At the HSE06 level, NbOBr2 (space group C2, No. 5) shows a theoretical band gap of 1.78 eV. According to r2SCAN, Mg4In (space group I4/m) has a mean Mg Bader volume of 14.4 Å³ and a mean In Bader volume of 54.6 Å³. At the r2SCAN level, CaNpP2 (space group R-3m, No. 166) shows a theoretical band gap of 0.00 eV. According to r2SCAN+U, Cs2Pu2O7 (space group C2/m, No. 12) has an energy above the hull (EAH) of 0.0 meV/atom and a mass per unit volume of 6.81 g/cm3. At the r2SCAN level, CaYPuO6 (space group P-31c) shows a volume of 14.8 A^3/atom. According to r2SCAN+U+rVV10, Cd2VCl6 (space group R-3) has a ΔE to next VB (same spin) of 0.01 eV. At the r2SCAN level, CaMg3Zn4 (space group Pmma, No. 51) shows an ε″ (interband, 3 eV) of 5.7 and an ε″ (interband, 5 eV) of 3.1. According to r2SCAN+U, RbPb2NpBr8 (space group P2/m, No. 10) has a volume of 39.0 A^3/atom. At the r2SCAN level, Nb3Ni (space group Cmmm, No. 65) shows a lightness (L*) of 84, an a* coordinate in CIELAB color space of 2, a CIE b* of 9 and a chroma (C*ab) of 9. At the r2SCAN level, Mg2RhZn (space group Pm, No. 6) shows an average Bader charge of Mg of 1.54 e, an average Bader charge of Rh of -2.30 e and an average Bader charge of Zn of -0.79 e. According to r2SCAN, Y10Sn3Te3 (space group P-62m, No. 189) has a mean Y Bader volume of 20.6 Å³, a mean Sn Bader volume of 41.5 Å³ and a mean Te Bader volume of 38.8 Å³. At the r2SCAN+U level, Cu2MnCr3O8 (space group R-3m) shows a magnetic moment on the copper atom of -0.40 μB, a magnetic moment on the manganese atom of 2.96 μB and a magnetic moment on the chromium atom of 2.43 μB.